Simulation summary

Compound, System, Method, Remark, Reaction energy for the conversion step [eV]
clean α-Fe2O3(01-12), "reaction Fe* + SiF4(g) → [1 Si in Fe's place, with 1 F adsorbed]* + FeF3(g) at a top Fe atom (originally bonded to 5 O), surface unit cell of 1.35 nm²", RPBE//r2SCAN+rVV10, not checked against measurements; a state may be metastable, 2.37
bare (100) facet of CaO, "reaction Ca* + Ga(CH3)3(g) → [1 Ga in Ca's place, with 1 CH3 adsorbed]* + Ca(CH3)2(g) at a top Ca atom (originally bonded to 5 O), surface unit cell of 1.37 nm²", rev-vdW-DF2//r2SCAN+rVV10, not checked against measurements, 4.19